Simulation summary

Crystal, Symmetry, Case, Functional, Remark, Isotropic component of the chromium-53 hyperfine tensor [MHz], ⁵³Cr dipolar hyperfine coupling A_dip (A∥ = A_iso + 2A_dip) [MHz]
diamond cubic Si, Fd-3m, "Cr on Si's site, charge -1, spin 3/2, about C3v symmetry, nucleus: Cr with 4 Si at 2.43 Å, part of the defect and with the most spin", PBEsol on HSE06 geometries, "transition-metal guests' couplings missed their lab check; the orbital term is left out, and may be large", 7.41, -0.46
β-Si3N4, -, "substitutional chromium impurity at the silicon site, charge -1, spin 3/2, about Cs symmetry, nucleus: Cr with 4 N at 1.89 to 1.91 Å, part of the defect and with the most spin", DD-PBE0 on HSE06 geometries, "transition-metal guests' couplings missed their lab check; the orbital term is left out, and may be large", 22.8, 5.61